[PET-MAD-S 1.6 (machine-learned potential)] NbSiAs (P4/nmm), (100) surface, 5.3 Å film: surface formation energy = 2.10 J m⁻²